Calculated properties

PBEsol predicts that intermetallic TiRhAl2 [P4/mmm] has a bulk modulus of 157 GPa. PBEsol predicts that AlBN2 [P3m1] (-2.25% [1-100] uniaxial strain, lateral dimensions fixed) has a hole mass (harmonic mean over directions) of 0.855 m_e, an energy relative to the unstrained cell of 6.132 meV/atom and a uniaxial stress, positive in tension of -10.78 GPa. PET-OMat-S+D3(BJ) (machine-learned potential) gives AlBNP [P3m1] a volume of 11.3 Å³ per atom. LAK gives ordered AlP0.5Sb0.5 [P-4m2] (-0.75% strain applied along the [001] axis) a hole mass (harmonic mean over directions) of 0.268 m_e, an energy relative to the unstrained cell of 0.421 meV/atom and a uniaxial stress, positive in tension of -0.616 GPa.